DFT results

## monoclinic Si₁₁C (Pm), +1% biaxial strain in the (001) plane, other dimensions held
SCAN results
density of states within about 0.4 eV of the Fermi level: 0.040 states/eV per atom